DFT results

crystal; space group; system; functional; remark; result
ordered SrAl0.5In0.5Bi2; P4/mmm, #123; (1,1) superlattice; r²SCAN+D4; -; ΔE_f -0.39 eV atom⁻¹
MnCr; Pm-3m; 1 + 1 superlattice; DFT (PBEsol); -; net magnetization 0.15 Bohr magnetons per atom
L12 TiAl3; Pm-3m; -; HSE06 hybrid DFT; -; N(E) within ~0.4 eV of E_F 0.445 states/eV per atom
ZnAlAu; P4/nmm, #129; (1,1) superlattice; DFT-LDA; -; N(E) within ~0.4 eV of E_F 0.341 states/eV per atom
BiMnNi6; Fm-3m, #225; (1,1) superlattice; DFT-LDA; -; net magnetization 0.54 Bohr magnetons per atom
ordered SrAgBiSe1.5S1.5; Pm, #6; (1,1) superlattice; HSE06 hybrid DFT; -; "density 6.013 g/cm³; avg. NN distance r_NN 2.758 Å; a 8.579 Å; cell parameter along the b axis 4.154 Å; lattice constant c 9.086 Å; conventional unit-cell parameter β 103.1 °"
AuCu2Pt2Ba; Cccm, #66; -; SOGGA11; doubtful: it includes the strain energy of another functional's geometry; ΔE_f -0.32 eV atom⁻¹
FeCl2; -; sheet, two layers, parallel, Cl over Cl; rev-vdW-DF2; -; "N(E) within ~0.2 eV of E_F 0.800 states/eV per atom; spin polarization near E_F -100 %; largest atomic spin magnetic moment 3.498 μB; interlayer binding energy of the bilayer 0.162 J/m^2"